Computed values

monoclinic ZrO2 [P21/c], F on O's site next to Sr on Zr's site, charge 0, spin 1/2, on the O site with 3 Zr at a mean 2.09 Å, about C1 symmetry, nucleus: Zr with 7 O at 2.04 to 2.31 Å, 3.94 Å from the atom with the most spin by PBEsol on HSE06 geometries (remark: this charge is never the stable one; the sign means little, as η is near 1) → quadrupolar coupling constant of ⁹¹Zr -22.1 MHz